According to BEEF-vdW, Ti<sub>2</sub>LaSi<sub>2</sub>C (space group P4/mmm) has a density of states N(E) averaged over approximately E<sub>F</sub> ± 0.2 eV of 0.454 states/eV per atom.